According to r2SCAN+rVV10, a surface Pt atom (bonded to 9 Pt, and to C and Ni of the adsorbate; 0.2 Å above the adsorbate-free surface's top heavy atom; one of 2 alike) beside the adsorbed product of the step Ni(CO)4 → Ni(CO)3* + CO* on clean Pt(111) (adsorbate coverage of 0.94 per nm²) (remark: the program warned about the relaxation's electronic state; the product may have lower forms) has a smallest bonded Pt–Pt distance of 2.74 angstrom, a longest Pt–Pt bond length of 2.94 angstrom, a surface–adsorbate Pt–C bond length of 1.96 angstrom and a surface–adsorbate Pt–Ni bond length of 2.55 angstrom.